Simulation summary

1. YAgS<sub>2</sub> (space group Imma): DFT-HSE06 calculated band gap 1.8 eV
2. C<sub>15</sub>H<sub>16</sub>O<sub>5</sub> (space group P-1): DFT-HSE06 calculated band gap 3.5 eV
3. Ca2LaMoO6 (space group P21/c): r²SCAN+U calculated band gap 1.0 eV
4. BiRhTeO<sub>6</sub> (space group P-31c): DFT-HSE06 calculated band gap 2.6 eV